First-principles data

| Formula | Space group | Case | Functional | Result |
|---|---|---|---|---|
| ordered Ge₀.₄Sn₀.₆ | R3m | (0001) plane strained biaxially by +4.5%, remaining dimensions unchanged | r²SCAN | elastic strain energy 43.05 meV per atom; mean in-plane stress σ∥ (positive = tensile) 4.574 GPa |
| ordered Ga₀.₅Al₀.₅N | R-3m | +1.5% strain applied along the [0001] axis | GGA-PBEsol | elastic strain energy 3.290 meV per atom; longitudinal stress in uniaxial tension (+) or compression (−) 8.464 GPa |
| Al₂Ga₃N₄P | Cm | (010) in-plane biaxial strain of +2% | GGA-PBEsol | elastic strain energy 10.45 meV per atom; mean in-plane stress σ∥ (positive = tensile) 6.592 GPa |
| Cd₆SeS₃Te₂ | C2 | +2.4% [100]/[010] shear strain | PET-OMAD-S+D3(BJ) (machine-learned potential) | elastic strain energy 0.932 meV per atom; shearing stress (τ) 0.446 GPa |